Compound & Space group & Case & Method & Remark & Formation energy per atom [eV atom⁻¹] \\
\hline
V2TiReS8 & Amm2 & - & BEEF-vdW & doubtful: it includes the strain energy of another functional's geometry & -0.90 \\
TiZr₃S₈ & Cmmm & - & hybrid DFT (HSE06) & - & -1.51 \\
C10H6Al2F4N4 & C2/m & - & r2SCAN+rVV10 & doubtful: it includes the strain energy of another functional's geometry & -0.63 \\
Mg₅Sr₂Si₃ & P4mm & - & r2SCAN+D4 & - & -0.32 \\
Al₄Co₈WNb₃ & Pm-3m & - & DFT (r2SCAN) & doubtful: it includes the strain energy of another functional's geometry & -0.43 \\
Zr₄B₃C & Pm-3m & - & PET-OMAD-S (machine-learned potential) & - & -0.50 \\
Be₄RbAs₃ & P4/mmm & - & AM05 & - & -0.21 \\
CdNa₂STe & P3m1 & - & DFT (PBEsol) & - & -0.82 \\
Al₂Ga₃In₂P₇ & R3m & - & MACE-MPA-0 (machine-learned potential) & - & -0.40 \\
C10H12P2O4 & P-1 & - & r2SCAN+D4 & doubtful: it includes the strain energy of another functional's geometry & -0.28 \\
Al₃Pt₂Ce & P6/mmm & - & DFT (r2SCAN) & - & -1.04 \\
CoZrSi₃ & Cmmm & - & DFT (PBEsol) & - & -0.75 \\
Pt₅La & R3m & - & rVV10 & doubtful: it includes the strain energy of another functional's geometry & -0.55 \\
Al₈Ru₂Ni₃Rh₃ & P4/mmm & - & DFT (PBEsol) & - & -0.84 \\
GaAl₂Fe₉ & C2/c & - & hybrid DFT (HSE06) & doubtful: it includes the strain energy of another functional's geometry & -0.02 \\
Ag2SiSe3 & Cc & - & DFT (PBEsol) & - & -0.24 \\
HgK₂SiTe₄ & P4/nbm & ordered P-42m structure with 100% unlike-atom pairs & SOGGA & - & -0.48 \\
Al₂CoIr₂VTi₂ & I-4 & - & DFT (PBEsol) & - & -0.65 \\
C₁₈H₁₂As₄ & P-1 & - & rVV10 & doubtful: the cells may differ in a second way, such as a distortion that only some of them made, so their differences needn't come from the stated change & 0.17 \\
Bi₂AsSeCl & I-4m2 & - & DFT (r2SCAN) & - & -0.01 \\
C₁₈H₁₂AuS₁₂ & P-1 & - & r2SCAN+SOC & doubtful: it includes the strain energy of another functional's geometry & 0.05 \\
Cd3HgS2Te2 & Pm & - & MACE-MPA-0 (machine-learned potential) & - & -0.43 \\
Al₂Ga₂BaO₇ & R32 & - & hybrid DFT (HSE06) & - & -2.44 \\
Co₂YB₂ & I4/mmm & - & r2SCAN-L & doubtful: it includes the strain energy of another functional's geometry & -0.56 \\